antiperovskite RhFe$_{3}$N by r2SCAN meta-GGA -> density ρ 8.36 g cm⁻³, energy relative to competing phases 38 meV per atom, E$_{coh}$ 4.98 eV per atom, total DOS at the Fermi energy 0.61 per eV per atom
FeNi3H (Pm-3m) by r2SCAN meta-GGA -> density ρ 8.46 g cm⁻³, energy relative to competing phases 46 meV per atom, E$_{coh}$ 4.25 eV per atom, total DOS at the Fermi energy 0.29 per eV per atom
orthorhombic PbCaO$_{3}$ (No. 46) by r2SCAN meta-GGA -> density ρ 7.03 g cm⁻³, E$_{coh}$ 4.59 eV per atom
tetragonal HgLi$_{2}$O$_{2}$ (No. 139) by r2SCAN+D4 -> density ρ 7.18 g cm⁻³
orthorhombic Al$_{4}$Li$_{4}$Si$_{3}$ (No. 71) by DFT (PBEsol) -> density ρ 2.11 g cm⁻³, total DOS at the Fermi energy 0.32 per eV per atom
orthorhombic MgCs$_{2}$Br$_{4}$ (No. 62) by r2SCAN meta-GGA -> density ρ 3.59 g cm⁻³, energy relative to competing phases 6 meV per atom, E$_{coh}$ 3.13 eV per atom
monoclinic Sn$_{2}$Tc$_{6}$Sb$_{3}$As$_{9}$ (No. 5) by r2SCAN+rVV10 -> density ρ 8.61 g cm⁻³, energy relative to competing phases 2 meV per atom, E$_{coh}$ 4.40 eV per atom
tetragonal ZnRbP (No. 129) by r2SCAN+rVV10 -> density ρ 4.26 g cm⁻³, energy relative to competing phases 46 meV per atom, E$_{coh}$ 2.52 eV per atom
tetragonal Cu$_{2}$ZrSi$_{2}$ (No. 139) by r2SCAN meta-GGA -> density ρ 6.40 g cm⁻³, total DOS at the Fermi energy 0.20 per eV per atom
rhombohedral FeMnNi$_{2}$O$_{6}$ (No. 146) by r2SCAN+U -> density ρ 5.58 g cm⁻³, energy relative to competing phases 66 meV per atom, total DOS at the Fermi energy 0.23 per eV per atom
tetragonal Al$_{4}$Hf (No. 87) by r2SCAN meta-GGA -> density ρ 5.58 g cm⁻³, energy relative to competing phases 145 meV per atom, E$_{coh}$ 4.35 eV per atom, total DOS at the Fermi energy 0.51 per eV per atom
tetragonal Pd$_{2}$OCl$_{2}$ (No. 141) by rev-vdW-DF2 -> density ρ 4.98 g cm⁻³, energy relative to competing phases 43 meV per atom
rhombohedral GaInS$_{3}$ (No. 160) by r2SCAN+rVV10 -> density ρ 4.24 g cm⁻³, energy relative to competing phases 138 meV per atom, E$_{coh}$ 3.65 eV per atom
rhombohedral AlIn$_{3}$Se$_{4}$ (No. 160) by r2SCAN+rVV10 -> density ρ 5.03 g cm⁻³, energy relative to competing phases 59 meV per atom, E$_{coh}$ 3.50 eV per atom
orthorhombic Nb$_{3}$Ti (No. 63) by r2SCAN meta-GGA -> density ρ 7.63 g cm⁻³, energy relative to competing phases 33 meV per atom, E$_{coh}$ 5.96 eV per atom, total DOS at the Fermi energy 1.41 per eV per atom
monoclinic Al$_{4}$CrO$_{10}$H$_{5}$ (No. 8) by r2SCAN+rVV10 -> density ρ 3.39 g cm⁻³, energy relative to competing phases 29 meV per atom, E$_{coh}$ 5.35 eV per atom
Fe3Pd (Fm-3m) by r2SCAN meta-GGA -> density ρ 8.82 g cm⁻³, energy relative to competing phases 73 meV per atom, E$_{coh}$ 4.51 eV per atom, total DOS at the Fermi energy 0.61 per eV per atom
monoclinic NpInNa$_{2}$O$_{6}$ (No. 14) by r2SCAN meta-GGA -> density ρ 6.34 g cm⁻³, energy relative to competing phases 56 meV per atom, E$_{coh}$ 4.88 eV per atom
trigonal Ti$_{6}$C (No. 164) by r2SCAN meta-GGA -> density ρ 4.55 g cm⁻³, E$_{coh}$ 5.38 eV per atom, total DOS at the Fermi energy 0.722 per eV per atom
tetragonal CuYAs$_{2}$ (No. 129) by r2SCAN+rVV10 -> density ρ 6.79 g cm⁻³, energy relative to competing phases -41 meV per atom, E$_{coh}$ 4.61 eV per atom, total DOS at the Fermi energy 0.19 per eV per atom
trigonal Bi$_{2}$Te (No. 164) by r2SCAN+D4 -> density ρ 8.52 g cm⁻³, energy relative to competing phases 6 meV per atom, total DOS at the Fermi energy 0.04 per eV per atom
tetragonal NbSiAs (No. 129) by r2SCAN+rVV10 -> density ρ 6.74 g cm⁻³, energy relative to competing phases -78 meV per atom, E$_{coh}$ 5.55 eV per atom, total DOS at the Fermi energy 0.18 per eV per atom
monoclinic AlKH$_{2}$F$_{2}$ (No. 7) by r2SCAN+rVV10 -> density ρ 2.43 g cm⁻³, E$_{coh}$ 3.81 eV per atom
Zr3Te (I-4) by r2SCAN+rVV10 -> density ρ 7.32 g cm⁻³, energy relative to competing phases -21 meV per atom, E$_{coh}$ 5.71 eV per atom, total DOS at the Fermi energy 0.70 per eV per atom